DFT results

## tetragonal InSn2Bi (P4/mmm)
r2SCAN+rVV10 results
reflectance (450 nm): 83 %
reflectance (550 nm): 78 %
reflectance (633 nm): 81 %
reflectance (650 nm): 82 %

## hexagonal Ca3AuGa3Sn2 (P-62m)
r²SCAN results
reflectance (450 nm): 59 %
reflectance (550 nm): 65 %
reflectance (633 nm): 63 %
reflectance (650 nm): 62 %

## rhombohedral Ag3TeSe (R32)
r²SCAN results
reflectance (450 nm): 28 %
reflectance (550 nm): 34 %
reflectance (633 nm): 40 %
reflectance (650 nm): 41 %

## tetragonal Sr2Pd3PtBi4 (P-4m2)
r2SCAN+rVV10 results
reflectance (450 nm): 38 %
reflectance (550 nm): 44 %
reflectance (633 nm): 54 %
reflectance (650 nm): 57 %

## hexagonal BaPtSb (P-6m2)
r2SCAN+rVV10 results
reflectance (450 nm): 39 %
reflectance (550 nm): 53 %
reflectance (633 nm): 53 %
reflectance (650 nm): 55 %

## hexagonal Mg3PtIn3 (P6_3/mmc)
r²SCAN results
reflectance (450 nm): 76 %
reflectance (550 nm): 72 %
reflectance (633 nm): 71 %
reflectance (650 nm): 71 %

## γ-ZrNiH3
r²SCAN results
reflectance (450 nm): 41 %
reflectance (550 nm): 42 %
reflectance (633 nm): 44 %
reflectance (650 nm): 44 %

## tetragonal Ru2AlSi (P4/mmm)
r²SCAN results
reflectance (450 nm): 38 %
reflectance (550 nm): 31 %
reflectance (633 nm): 21 %
reflectance (650 nm): 19 %

## ScHf5Rh6 (Cmmm)
r²SCAN results
reflectance (450 nm): 31 %
reflectance (550 nm): 32 %
reflectance (633 nm): 52 %
reflectance (650 nm): 55 %

## rhombohedral ordered LaTe0.75S0.25 (R-3m)
r2SCAN+rVV10 results
reflectance (450 nm): 15 %
reflectance (550 nm): 19 %
reflectance (633 nm): 23 %
reflectance (650 nm): 26 %

## Sr4Ag2N (I4/mmm)
r²SCAN results
reflectance (450 nm): 35 %
reflectance (550 nm): 37 %
reflectance (633 nm): 34 %
reflectance (650 nm): 35 %

## tetragonal ordered Zr0.5Ti0.5Pd7 (P4/mmm)
r²SCAN results
reflectance (450 nm): 59 %
reflectance (550 nm): 62 %
reflectance (633 nm): 62 %
reflectance (650 nm): 62 %

## orthorhombic Hf3CuN (Cmcm)
r²SCAN results
reflectance (450 nm): 43 %
reflectance (550 nm): 52 %
reflectance (633 nm): 52 %
reflectance (650 nm): 52 %

## tetragonal TiMn2Co5 (I4/mmm)
r²SCAN results
reflectance (450 nm): 56 %
reflectance (550 nm): 52 %
reflectance (633 nm): 55 %
reflectance (650 nm): 57 %

## cubic Laves phase Au2Bi
r²SCAN results
reflectance (450 nm): 57 %
reflectance (550 nm): 52 %
reflectance (633 nm): 52 %
reflectance (650 nm): 53 %

## orthorhombic SrNiP2 (Cmcm)
r²SCAN results
reflectance (450 nm): 37 %
reflectance (550 nm): 43 %
reflectance (633 nm): 50 %
reflectance (650 nm): 51 %

## ScPt2In (Fm-3m)
r²SCAN results
reflectance (450 nm): 30 %
reflectance (550 nm): 44 %
reflectance (633 nm): 73 %
reflectance (650 nm): 76 %

## orthorhombic Ni2Pt2Cu (Immm)
r²SCAN results
reflectance (450 nm): 63 %
reflectance (550 nm): 66 %
reflectance (633 nm): 70 %
reflectance (650 nm): 71 %

## monoclinic AuGaCl5 (C2/c)
r2SCAN+rVV10 results
reflectance (450 nm): 8 %
reflectance (550 nm): 9 %
reflectance (633 nm): 17 %
reflectance (650 nm): 19 %

## orthorhombic CuPtAsS2 (Cmc2_1)
r²SCAN results
reflectance (450 nm): 42 %
reflectance (550 nm): 41 %
reflectance (633 nm): 44 %
reflectance (650 nm): 45 %

## tetragonal ZrNi5Al2 (I4/mmm)
r²SCAN results
reflectance (450 nm): 55 %
reflectance (550 nm): 61 %
reflectance (633 nm): 60 %
reflectance (650 nm): 59 %

## cubic La5Ir3Ga2 (I2_13)
r²SCAN results
reflectance (450 nm): 50 %
reflectance (550 nm): 46 %
reflectance (633 nm): 46 %
reflectance (650 nm): 47 %

## rhombohedral Ba2Au15Sn2 (R-3m)
r²SCAN results
reflectance (450 nm): 49 %
reflectance (550 nm): 54 %
reflectance (633 nm): 66 %
reflectance (650 nm): 67 %

## monoclinic Mg3In7 (C2/m)
r²SCAN results
reflectance (450 nm): 89 %
reflectance (550 nm): 89 %
reflectance (633 nm): 89 %
reflectance (650 nm): 89 %